YP (space group I4/mmm) by PBEsol => resistivity times mean free path, ρλ (along c) 54.51 10⁻¹⁶ Ω m²
AlRu (space group R-3m) by PBEsol => resistivity times mean free path, ρλ (along c) 5.616 10⁻¹⁶ Ω m²
hcp Zn by PBEsol => resistivity times mean free path, ρλ (along c) 7.396 10⁻¹⁶ Ω m²
AlB2-type TiB2 (space group P6/mmm) by PBE => resistivity times mean free path, ρλ (along c) 26.85 10⁻¹⁶ Ω m²
ordered Al0.5In0.5 (space group P4/mmm) by PBE+D3(BJ) => resistivity times mean free path, ρλ (along c) 5.069 10⁻¹⁶ Ω m²
ordered Sn0.5Si0.5 (space group I-4m2) by PBEsol => resistivity times mean free path, ρλ (along c) 7.932 10⁻¹⁶ Ω m², energy of mixing from Sn and Si in the I41/amd structure 195.7 meV/atom
TaC (space group I4/mmm) by PBE => resistivity times mean free path, ρλ (along c) 7.102 10⁻¹⁶ Ω m²
AlAg (space group P4/mmm) by revPBE => resistivity times mean free path, ρλ (along c) 8.572 10⁻¹⁶ Ω m²
body-centered tetragonal In by PBE => resistivity times mean free path, ρλ (along c) 7.172 10⁻¹⁶ Ω m²
SrHg (space group R-3m) by PBEsol => resistivity times mean free path, ρλ (along c) 14.68 10⁻¹⁶ Ω m²
RuPt (space group P4/mmm) by PBEsol => resistivity times mean free path, ρλ (along c) 3.417 10⁻¹⁶ Ω m²